Calculated properties

Crystal; Space group; Case; Functional; Remark; Highest zone-center phonon [cm-1]
Al2GaScN4; Cmmm, orthorhombic; +1.5% strain along the [100] axis, no transverse cell relaxation; HSE; without LO-TO splitting; 759
CuTe; P42/mnm; -; r²SCAN; without LO-TO splitting; 207
ordered Ba0.5Sr0.5Au2; P6/mmm, hexagonal; -; PET-OMat-S (machine-learned potential); without LO-TO splitting; 117
MgLa2ZrO6; R-3; on the lattice of MgLa2TiO6; r²SCAN; without LO-TO splitting; 785
CsGeSbI6; P312, trigonal; at 3 GPa; HSE; without LO-TO splitting; 176
HgCdSTe; Pmm2, orthorhombic; +1.6% biaxial strain parallel to (001); GAM; without LO-TO splitting; 218
RbK4CuSb2; R-3m; -; PBEsol+D4+SOC; without LO-TO splitting; 249
ZrWCoSi2; I-4m2; +1.5% biaxial strain in the (110) plane; r²SCAN; without LO-TO splitting; 482